{"formula": "low-density a-InGaZnO4 (ρ = 4.75 g/cm³)", "case": "O atom (bonded to 2 In, 1 Ga and 1 Zn; 2.86 Å from the defect) at an O vacancy holding one H (charge +1; as H on metal; the missing O was bonded to 2 In and 1 Ga; nearest metals Ga at 1.8 Å, In at 2.3 Å, In at 2.4 Å, Ga at 3.3 Å and Zn at 3.4 Å)", "xc": "r2SCAN", "remark": "such values missed their lab check; a learned potential made the glass", "electric quadrupole coupling constant C_Q of the O-17 nucleus [MHz]": 1.03, "quadrupolar asymmetry": 0.77}